* gas-phase reaction Ag(NEtMe) → AgH + MeN=CHMe: ωB97M(2)//PBE0-D3(BJ) (remark: not checked against measurements) heat of reaction at 298 K (ΔH, negative if exothermic) 25.1 kJ/mol